DFT results

Crystal; System; Theory; Remark; Desorption energy of the etch product [eV]
β-ZrF4(100); reaction ZrH* + 3 F* → Zr vacancy + ZrHF3(g) at a top Zr atom (originally bonded to 6 F), 1.54 nm² cell; ωB97M-V//r2SCAN+rVV10; not checked against measurements; 3.30
fivefold site of ScF3(100); reaction Sc(CH3)2* + F* → Sc vacancy + ScF(CH3)2(g) at a top Sc atom (originally bonded to 5 F), 1.62 nm² cell; RPBE//r2SCAN+rVV10; "not checked against measurements; the vacancy's form may be peculiar to r2SCAN+rVV10"; 3.35